Compound, Case, Functional, Remark, Result
"OH-terminated α-cristobalite SiO2(101), 4.9 single SiOH/nm²", "reaction Hf-O-H* + GaMe3 → Hf-O-GaMe2* + CH4 (next cycle's ligand exchange; following O-H* + HfCl4 → O-HfCl3* + HCl and then O-HfCl3* + H2O → O-HfCl2(OH)* + HCl and then O-HfCl2(OH)* + H2O → O-HfCl(OH)2* + HCl and then O-HfCl(OH)2* + H2O → O-Hf(OH)3* + HCl; the grafted Hf is bonded to one O and one OH of the surface), 1.63 nm² cell", transition-state theory on r²SCAN+rVV10, this method missed its lab check on barriers, "log10 of the rate of crossing the barrier in s⁻¹ (from the gas at 1 Torr, per free site, 100 °C) 1.6; log10 of the rate of crossing the barrier in s⁻¹ (from the gas at 1 Torr, per free site, 200 °C) 1.1; log10 of the rate of crossing the barrier in s⁻¹ (from the gas at 1 Torr, per free site, 300 °C) 0.8; log10 of the rate of crossing the barrier in s⁻¹ (from the gas at 1 Torr, per free site, 400 °C) 0.6; log10 of the rate constant of crossing the barrier in s⁻¹ (from the adsorbed state, 100 °C) 3.2; log10 of the rate constant of crossing the barrier in s⁻¹ (from the adsorbed state, 200 °C) 5.0"
silicon (100)-(2×1) with a single hydrogen on each dimer atom, "etch step (*Ge)2(*GeH)SiF + HF(g) → (*Ge)2SiF2 + *GeH2 (HF breaking the Si-Ge dimer bond; Ge in place of three of the site's Si neighbours), 1.18 nm² cell", transition-state theory on rev-vdW-DF2//r²SCAN+rVV10, r2SCAN+rVV10 missed its lab check on barriers, "log10 of the rate of crossing the barrier in s⁻¹ (from the gas at 1 Torr, per free site, 25 °C) -12.9; log10 of the rate of crossing the barrier in s⁻¹ (from the gas at 1 Torr, per free site, 250 °C) -6.0; log10 of the rate of crossing the barrier in s⁻¹ (from the gas at 1 Torr, per free site, 600 °C) -2.2; log10 of the rate constant of crossing the barrier in s⁻¹ (from the adsorbed state, 25 °C) -7.4; log10 of the rate constant of crossing the barrier in s⁻¹ (from the adsorbed state, 250 °C) 1.1"